Simulation summary

r2SCAN meta-GGA run on hexagonal vanadium aluminum carbide in P63/mmc, palladium diffusing by the vacancy mechanism, occupying the Al lattice site, associated with a missing Al atom (remark: not checked against measurements) finished: E_b(solute–vacancy), with E_b > 0 for attraction = -0.11 eV
optB86b-vdW on r2SCAN geometries run on orthorhombic titanium monosilicide in Pnma, gold diffusing by the vacancy mechanism, Si-site substitution plus Si vacancy, b < c < a cell convention (remark: not checked against measurements) finished: E_b(solute–vacancy), with E_b > 0 for attraction = 0.10 eV
PBEsol on r2SCAN geometries run on cubic trinickel silicide in Pm-3m, tungsten diffusing by the vacancy mechanism, occupying the Ni lattice site, associated with a missing Ni atom (remark: not checked against measurements) finished: E_b(solute–vacancy), with E_b > 0 for attraction = 0.22 eV
PBEsol on r2SCAN geometries run on tetragonal molybdenum disilicide in I4/mmm, bismuth diffusing by the vacancy mechanism, occupying the Si lattice site, associated with a missing Si atom (remark: not checked against measurements; may not be converged with the cell's size) finished: E_b(solute–vacancy), with E_b > 0 for attraction = 1.11 eV
RPBE on r2SCAN geometries run on trigonal ditungsten carbide in P-31m, chromium diffusing by the vacancy mechanism, occupying the W lattice site, associated with a missing W atom (remark: not checked against measurements) finished: E_b(solute–vacancy), with E_b > 0 for attraction = 0.12 eV
optB86b-vdW on r2SCAN geometries run on cubic ruthenium aluminide in Pm-3m, gold diffusing by the vacancy mechanism, initial configuration Au on Al site plus V(Al), ground-state pair has Au shifted to the Ru site (remark: not checked against measurements; a structure wasn't relaxed in its final electronic state; the lowest pair isn't fully relaxed; a lower, disordered structure isn't counted; the vacancy wasn't relaxed in its final electronic state) finished: E_b(solute–vacancy), with E_b > 0 for attraction = 0.45 eV
PBEsol on r2SCAN geometries run on tetragonal AlN2Ti in I41/amd, palladium diffusing by the vacancy mechanism, alloy with ordered site occupancy, diffusing atom at a N lattice site, forming a pair with a missing N atom (remark: not checked against measurements) finished: E_b(solute–vacancy), with E_b > 0 for attraction = 0.89 eV
r2SCAN meta-GGA run on cubic niobium monocarbide in Fm-3m, silicon diffusing by the vacancy mechanism, occupying the C lattice site, associated with a missing C atom (remark: not checked against measurements) finished: E_b(solute–vacancy), with E_b > 0 for attraction = 0.00 eV
optB86b-vdW on r2SCAN geometries run on tetragonal N3Nb4 in I4/mmm, tin diffusing by the vacancy mechanism, occupying the Nb lattice site, associated with a missing Nb atom (remark: not checked against measurements; the host rearranges differently round the pair and the lone vacancy) finished: E_b(solute–vacancy), with E_b > 0 for attraction = 0.70 eV
optB86b-vdW on r2SCAN geometries run on NbN in P-6m2, Ca migration by the vacancy mechanism, on Nb's site, paired with a vacancy of Nb (remark: not checked against measurements; a structure wasn't relaxed in its final electronic state) finished: E_b(solute–vacancy), with E_b > 0 for attraction = 0.71 eV
optB86b-vdW on r2SCAN geometries run on CuAl2 in I4/mcm, Y migration by the vacancy mechanism, on Al's site, paired with a vacancy of Al (remark: not checked against measurements) finished: E_b(solute–vacancy), with E_b > 0 for attraction = 1.46 eV
optB86b-vdW on r2SCAN geometries run on cubic hafnium carbide in Fm-3m, titanium diffusing by the vacancy mechanism, occupying the Hf lattice site, associated with a missing Hf atom (remark: not checked against measurements) finished: E_b(solute–vacancy), with E_b > 0 for attraction = 0.59 eV
RPBE on r2SCAN geometries run on cubic cobalt disilicide in Fm-3m, antimony diffusing by the vacancy mechanism, occupying the Si lattice site, associated with a missing Si atom (remark: not checked against measurements) finished: E_b(solute–vacancy), with E_b > 0 for attraction = 0.34 eV
RPBE on r2SCAN geometries run on cubic zirconium carbide in Fm-3m, zinc diffusing by the vacancy mechanism, occupying the Zr lattice site, associated with a missing Zr atom (remark: not checked against measurements) finished: E_b(solute–vacancy), with E_b > 0 for attraction = 3.05 eV
RPBE on r2SCAN geometries run on cubic RuTi in Pm-3m, beryllium diffusing by the vacancy mechanism, occupying the Ti lattice site, associated with a missing Ti atom (remark: not checked against measurements; may not be converged with the cell's size) finished: E_b(solute–vacancy), with E_b > 0 for attraction = -0.30 eV
PBEsol on r2SCAN geometries run on Ni2Si in Pnma, Pd migration by the vacancy mechanism, on Ni's site, paired with a vacancy of Ni, axes b < a < c (remark: not checked against measurements) finished: E_b(solute–vacancy), with E_b > 0 for attraction = 0.11 eV